DFT results

Compound; Space group; Case; Functional; Result
BaAlGaSe₄; Ama2, orthorhombic; -1.5% axial strain in the [001] direction; DFT (PBEsol); "strain energy Es 1.375 meV atom⁻¹; uniaxial stress σ (positive in tension) -1.043 GPa"
Ta₂ZrMoC₄; Pmmm, orthorhombic; -; DFT (PBEsol); calculated band gap 0.00 eV